ordered Cd$_{0.2}$Zn$_{0.8}$Te (R$\bar{3}$m, #166) by HSE06 → calculated band gap 0.00 eV
MnPtCo3Ni3 (Amm2) by PBEsol+DMFT → calculated band gap 0.00 eV
CdAlSbS (R3m) by WC → calculated band gap 0.16 eV
InGaAlP3 (P3m1) by PBE0 → calculated band gap 2.58 eV
BaFLaS$_{2}$ (P4/nmm, #129) by rSCAN → calculated band gap 0.84 eV
C$_{26}$H$_{18}$N$_{4}$Ni (Cmc2$_{1}$, #36), at 2 GPa by HSE06 → calculated band gap 2.10 eV
HgN$_{3}$NaO$_{6}$ (R3, #146) by HSE06 (remark: doubtful: two programs disagree under PBEsol) → calculated band gap 2.35 eV
ordered PdSi$_{2.5}$Ge$_{0.5}$P$_{2}$ (P1, #1), -4.5% uniaxial strain along [010], other dimensions held by PBEsol (remark: doubtful: the gap is so narrow that the bands may be crossed or inverted) → calculated band gap 0.05 eV
ordered Be$_{2}$ZnSe$_{2.5}$Te$_{0.5}$ (P3m1, #156), +1% biaxial strain in the (0001) plane by evGW0@r2SCAN → calculated band gap 3.45 eV
SrSn2Sb2 (R-3m) by r2SCAN → calculated band gap 0.00 eV
Ti6NiAs2 (P-62m) by LDA+SOC → calculated band gap 0.00 eV
C6H4ClNO2 (P1), at 2 GPa by GLLB-SC → calculated band gap 4.36 eV